monoclinic RhS4V2 in C2/m | r2SCAN | occupation n_4d per Rh atom: 7.9 | Rh 4d-band center vs. EF (occupied states): -3.20 eV | occupation n_3d per V atom: 3.8 | V 3d-band center vs. EF (occupied states): -2.26 eV | occupation n_3p per S atom: 4.5 | S 3p-band center vs. EF (occupied states): -4.37 eV
tetragonal HgRb2SnTe4 in I-42m | r²SCAN+rVV10 | electron density-of-states effective mass: 0.28 m_0 | electron effective density of states (Nc) at room temperature: 3.8e+18 cm⁻³ | splitting between the lowest and second-lowest conduction bands: 2.07 eV | hole effective mass: 0.96 m_0 | hole density-of-states effective mass: 2.6 m_0 | VB effective density of states at room temperature: 1.1e+20 cm⁻³
Heusler AlNi2Zr | r2SCAN | mean atoms-in-molecules (AIM) basin volume for Ni: 16.9 Å³ | mean atoms-in-molecules (AIM) basin volume for Zr: 12.8 Å³ | mean atoms-in-molecules (AIM) basin volume for Al: 9.6 Å³
tetragonal CuIn2LaNi in P4/nmm | r2SCAN | La 5d PDOS at EF (states/eV/La atom): 1.04 | La 4f PDOS at EF (states/eV/La atom): 0.095 | Ni 3d PDOS at EF (states/eV/Ni atom): 0.63 | Cu 3d PDOS at EF (states/eV/Cu atom): 0.12 | In 5s PDOS at EF (states/eV/In atom): 0.051 | In 5p PDOS at EF (states/eV/In atom): 0.60